DFT results

dangling bond on a Si atom back-bonded to three Si, near the interface between SiO2 and Si-strained Si0.75Ge0.25(001), 0.8 Å into the Si0.75Ge0.25 from interface 2, total charge -1, reaction: Si-H → bare Si + H in a nearby bond / hybrid DFT (HSE06) (remark: one path at one site in one model; this method missed its lab check) / energy of the transition state relative to the neutral passivated site alone and an electron at the conduction edge of Si0.75Ge0.25: 2.47 eV